Computed values

polar Pca2₁ phase of HfO2 with 6.25 cat.% Mg and 6.25 cat.% W, cell and ions relaxed to zero stress, single Hf28Mg2W2O64 SQS cell, single-domain state, 1 along the long axis, 3 along P measured from the fluorite phase | hybrid DFT (HSE06) (remark: not checked against measurements) | piezoelectric constant d33 -1.9 pm/V | piezoelectric constant d31 -7.9 pm/V | piezoelectric constant d32 -1.1 pm/V | piezoelectric constant d15 -5.9 pm/V | piezoelectric constant d24 5.6 pm/V | piezoelectric constant d33,f of a clamped film (along c) -3.83 pm/V